Simulation summary

Q: What does rev-vdW-DF2 give for a nearest-neighbor O_Te–O_Te pair on opposite sides of a free-standing 2H-MoTe2 monolayer (remark: a lower bound, as the guest's own compounds aren't counted; not checked against measurements)?
A: The E_form of the neutral defect, Mo-rich, O reference: O2 gas is -4.75 eV and the E_form of the neutral defect, Te-rich, O reference: O2 gas is -4.22 eV.